{"formula": "monoclinic ordered BaAl0.5In0.5SnH", "sg": "Pm, monoclinic", "xc": "HSE06 hybrid DFT", "mixing energy relative to BaInSnH and BaAlSnH in the P3m1 structure [meV per atom]": 1.234}